Calculated properties

HISS run on N vacancy with added 2 H near the interface of Si3N4 on Si(001), 0.1 angstroms inside the silicon from interface 1 (remark: one site in one model; not checked against measurements) finished: energy change on passivation, with atoms exchanged with H2 molecules and the Fermi level at the centre of the silicon band gap (negative if energy is released) = -1.87 eV
r2SCAN meta-GGA run on W_Ga with added H near the a-HfO2/a-InGa3Zn2O8 interface, 5.8 Å into the a-InGa3Zn2O8 from interface 1 (remark: one site in one model; includes a wider rearrangement of the stack; not checked against measurements) finished: passivation reaction energy referenced to H2 molecules, with the Fermi level at mid-gap of amorphous InGa3Zn2O8 (negative = exothermic) = -1.44 eV
r2SCAN meta-GGA run on Si_Ga with added H near the a-HfO2/a-InGaZnO4 interface, 2.8 Å into the a-InGaZnO4 from interface 1 (remark: one site in one model; includes a wider rearrangement of the stack; not checked against measurements) finished: passivation reaction energy referenced to H2 molecules, with the Fermi level at mid-gap of amorphous InGaZnO4 (negative = exothermic) = -1.43 eV
r2SCAN meta-GGA run on an O vacancy with added 2 H near the interface of amorphous SiO2 on amorphous InGaZnO4, 6.4 Å into the amorphous InGaZnO4 from interface 1 (remark: one site in one model; a nearby site is lower; a lower state of another sort isn't counted; a lower structure may be missing; the passivant doesn't stay bonded at the defect; includes a wider rearrangement of the stack; an unsure charge correction; its depth differs with its charge; not checked against measurements) finished: passivation reaction energy referenced to H2 molecules, with the Fermi level at mid-gap of amorphous InGaZnO4 (negative = exothermic) = -3.23 eV
HSE06 hybrid DFT run on O vacancy with added H near the amorphous Al2O3/amorphous In3GaZn2O8 interface, 2.6 Å into the a-In3GaZn2O8 from interface 1 (remark: one site in one model; the defect moves or rebonds away from this site; a lower structure may be missing; the passivant doesn't stay bonded at the defect; includes a wider rearrangement of the stack; its depth differs with its charge; not checked against measurements) finished: passivation reaction energy referenced to H2 molecules, with the Fermi level at mid-gap of amorphous In3GaZn2O8 (negative = exothermic) = -2.39 eV
r2SCAN meta-GGA run on Si dangling bond (backed by two N and one O) with added H near the interface of SiO2 on Si3N4, 0.7 Å into the a-Si3N4 from interface 2 (remark: one site in one model; a lower structure may be missing; not checked against measurements) finished: passivation reaction energy referenced to H2 molecules, with the Fermi level at mid-gap of amorphous Si3N4 (negative = exothermic) = -1.64 eV
r2SCAN meta-GGA run on near-interfacial V_O defect containing 2 added H atoms, a-HfO2 on a-InGaZn4O7, 0.2 Å into the a-HfO2 from interface 1 (remark: one site in one model; the defect moves or rebonds away from this site; a lower structure may be missing; the passivant doesn't stay bonded at the defect; not checked against measurements) finished: passivation reaction energy referenced to H2 molecules, with the Fermi level at mid-gap of amorphous InGaZn4O7 (negative = exothermic) = -2.64 eV
HISS run on Si dangling bond (backed by three O) with added H near the interface of SiO2 on Si(001), 3.1 Å into the a-SiO2 from interface 1 (remark: one site in one model; a lower structure may be missing; the same calculation in HSE06 missed its lab check) finished: energy change on passivation, with atoms exchanged with H2 molecules and the Fermi level at the centre of the silicon band gap (negative if energy is released) = -2.08 eV
HISS run on In-site Ge complexed with added H near the boundary between amorphous Al2O3 and the (001) face of bixbyite In2O3, at a depth of 3.7 Å from interface 1 in bixbyite In2O3 (remark: one site in one model; not checked against measurements) finished: defect passivation energy for atom exchange with H2 molecules at a mid-gap Fermi level in bixbyite-type In2O3 (negative when exothermic) = -1.29 eV
r2SCAN meta-GGA run on an N dangling bond (backed by two Si) with added H near the interface of Si2N2O on Si(001), 4.7 Å into the amorphous Si2N2O from interface 2 (remark: one site in one model; a lower structure may be missing; not checked against measurements) finished: energy change on passivation, with atoms exchanged with H2 molecules and the Fermi level at the centre of the silicon band gap (negative if energy is released) = -1.78 eV
HSE06 hybrid DFT run on Ge dangling bond (backed by three Si) with added H near the interface of SiO2 on relaxed Si0.75Ge0.25(001), z = 0.6 Å into Si0.75Ge0.25, with z = 0 at interface 2 (remark: one site in one model; a lower structure may be missing; this method missed its lab check) finished: energy change upon passivation, with atoms supplied by or released as H2 molecules and the Fermi energy at the center of the Si0.75Ge0.25 bandgap (negative when exothermic) = -0.83 eV
HISS run on O vacancy with added H near the amorphous HfO2/amorphous In3GaZn2O8 interface, 0.0 Å into the a-HfO2 from interface 2 (remark: one site in one model; includes a wider rearrangement of the stack; a lower structure may be missing; the passivant doesn't stay bonded at the defect; not checked against measurements) finished: passivation reaction energy referenced to H2 molecules, with the Fermi level at mid-gap of amorphous In3GaZn2O8 (negative = exothermic) = -2.04 eV
r2SCAN meta-GGA run on complex of added hydrogen and a trivalent silicon center (back-bonded to three C) near the interface in SiO2-covered polar-face 4H-SiC, 4H-SiC(0001) Si-face/SiO2, interface no. 1, 0.8 Å on the semiconductor side (remark: one site in one model; a lower structure may be missing; the same calculation in HSE06 missed its lab check) finished: passivation reaction energy referenced to H2 molecules, with the Fermi level at midgap of 4H-SiC (negative = exothermic) = -1.31 eV
r2SCAN meta-GGA run on N vacancy with added H near the interface of pseudomorphic Al0.25Ga0.75N on GaN(0001), 1.6 Å deep in GaN, interface 1, Ga-face (0001) GaN/Al0.25Ga0.75N (remark: one site in one model; the passivant doesn't stay bonded at the defect; not checked against measurements) finished: energy change upon passivation, with atoms supplied by or released as H2 molecules and the Fermi energy at the center of the GaN bandgap (negative when exothermic) = 0.26 eV
r2SCAN meta-GGA run on near-interfacial V_O defect containing 2 added H atoms, a-Al2O3 on a-InGaZnO4, 1.5 Å into the a-InGaZnO4 from interface 1 (remark: one site in one model; a nearby site is lower; a lower state of another sort isn't counted; a lower structure may be missing; the passivant doesn't stay bonded at the defect; includes a wider rearrangement of the stack; not checked against measurements) finished: passivation reaction energy referenced to H2 molecules, with the Fermi level at mid-gap of amorphous InGaZnO4 (negative = exothermic) = -2.75 eV
HSE06 hybrid DFT run on near-interfacial V_O defect containing 2 added H atoms, a-HfO2 on a-In2O3, 5.4 Å into the a-HfO2 from interface 1 (remark: one site in one model; a nearby site is lower; a lower state of another sort isn't counted; a lower structure may be missing; the passivant doesn't stay bonded at the defect; not checked against measurements) finished: passivation reaction energy referenced to H2 molecules, with the Fermi level at mid-gap of amorphous In2O3 (negative = exothermic) = -3.73 eV
HISS run on O on As's site with added H near the interface of Al2O3 on As-terminated In0.5Ga0.5As(001), 4.4 Å beneath the top (001) surface of In0.5Ga0.5As, As-terminated, in contact with Al2O3, interface 1 (remark: one site in one model; not checked against measurements) finished: energy change upon passivation, with atoms supplied by or released as H2 molecules and the Fermi energy at the center of the In0.5Ga0.5As bandgap (negative when exothermic) = -0.37 eV
HSE06 hybrid DFT run on P on Si's site with added H near the interface of HfO2/SiO2 on Si0.75Ge0.25(001) strained to Si, 3.1 Å into the Si0.75Ge0.25 from interface 1, the upper (001) face of Si0.75Ge0.25 against SiO2 (remark: one site in one model; the passivant doesn't stay bonded at the defect; not checked against measurements) finished: energy change upon passivation, with atoms supplied by or released as H2 molecules and the Fermi energy at the center of the Si0.75Ge0.25 bandgap (negative when exothermic) = 0.62 eV
HISS run on an N dangling bond (backed by three Ga) with added H near the interface of Al2O3 on GaN(0001), 1.3 Å into the GaN from interface 2, the N face, (000-1), of GaN against Al2O3 (remark: one site in one model; a lower structure may be missing; not checked against measurements) finished: energy change upon passivation, with atoms supplied by or released as H2 molecules and the Fermi energy at the center of the GaN bandgap (negative when exothermic) = -2.34 eV
HSE06+D3(BJ) run on dangling bond on twofold Hf-coordinated O with H added near the interface between amorphous HfO2 and a WSe2 monolayer, 1.0 Å into the a-HfO2 from interface 2 (remark: one site in one model; a lower structure may be missing; not checked against measurements) finished: passivation reaction energy (negative if exothermic) exchanging atoms with H2 molecules (Fermi level at mid-gap of monolayer WSe2) = -0.91 eV
HISS run on an O vacancy with added 2 H near the interface of orthorhombic Hf0.5Zr0.5O2(100) on amorphous SiO2, 0.7 Å into the orthorhombic Hf0.5Zr0.5O2 from interface 1 (remark: one site in one model; the passivant doesn't stay bonded at the defect; its depth differs with its charge; not checked against measurements) finished: passivation reaction energy (negative if exothermic) exchanging atoms with H2 molecules (Fermi level at mid-gap of orthorhombic Hf0.5Zr0.5O2) = -0.79 eV
HISS run on O vacancy with added H near the amorphous Al2O3/amorphous InGa3Zn2O8 interface, 5.2 Å into the a-Al2O3 from interface 1 (remark: one site in one model; a lower structure may be missing; the passivant doesn't stay bonded at the defect; not checked against measurements) finished: passivation reaction energy referenced to H2 molecules, with the Fermi level at mid-gap of amorphous InGa3Zn2O8 (negative = exothermic) = -1.77 eV
r2SCAN meta-GGA run on Al_Zn with added H near the a-Al2O3/a-InGaZn4O7 interface, 6.7 Å into the a-InGaZn4O7 from interface 1 (remark: one site in one model; not checked against measurements) finished: passivation reaction energy referenced to H2 molecules, with the Fermi level at mid-gap of amorphous InGaZn4O7 (negative = exothermic) = -1.22 eV
r2SCAN meta-GGA run on C dangling bond with three Si neighbors and an added H atom near the 4H-SiC(0001)/Al2O3 interface, 4H-SiC(000-1) C-face/Al2O3, interface no. 2, 1.1 Å on the semiconductor side (remark: one site in one model; a lower structure may be missing; the same calculation in HSE06 missed its lab check) finished: passivation reaction energy referenced to H2 molecules, with the Fermi level at midgap of 4H-SiC (negative = exothermic) = -1.46 eV
r2SCAN meta-GGA run on Ge dangling bond (backed by two Ge and one Si) with added H near the interface of SiO2 on relaxed Si0.25Ge0.75(001), z = 0.5 Å into Si0.25Ge0.75, with z = 0 at interface 2 (remark: one site in one model; a lower structure may be missing; the same calculation in HSE06 missed its lab check) finished: energy change upon passivation, with atoms supplied by or released as H2 molecules and the Fermi energy at the center of the Si0.25Ge0.75 bandgap (negative when exothermic) = -0.77 eV
HSE06 hybrid DFT run on N dangling bond (backed by three Ga) with added H near the interface of SiO2 on GaN(1-100), z = 0.9 Å into GaN, with z = 0 at interface 2 (remark: one site in one model; a lower structure may be missing; not checked against measurements) finished: energy change upon passivation, with atoms supplied by or released as H2 molecules and the Fermi energy at the center of the GaN bandgap (negative when exothermic) = -2.59 eV
HSE06 hybrid DFT run on an O vacancy with added H near the interface of amorphous Al2O3 on β-Ga2O3(-201), 1.1 Å into the β-Ga2O3 from interface 1 (remark: one site in one model; the passivant doesn't stay bonded at the defect; its depth differs with its charge; not checked against measurements) finished: passivation reaction energy (negative if exothermic) exchanging atoms with H2 molecules (Fermi level at mid-gap of β-Ga2O3) = -1.10 eV
HSE06 hybrid DFT run on Ga dangling bond (backed by three As) with added H near the interface of HfO2 on GaAs(110), d = 0.9 Å into GaAs, measured from interface 1 (HfO2 on the upper (110) face of GaAs) (remark: one site in one model; a lower structure may be missing; not checked against measurements) finished: energy change upon passivation, with atoms supplied by or released as H2 molecules and the Fermi energy at the center of the GaAs bandgap (negative when exothermic) = -0.42 eV
HISS run on threefold-coordinated Ge defect (bonded to three Ge) to which H is added, near the interface of HfO2 on (001)-oriented Ge, bottom interface Ge(001)/HfO2, no. 2, 0.6 Å on the Ge side (remark: one site in one model; a lower structure may be missing; not checked against measurements) finished: energy change on passivation, with atoms exchanged with H2 molecules and the Fermi level at the centre of the germanium band gap (negative if energy is released) = -0.72 eV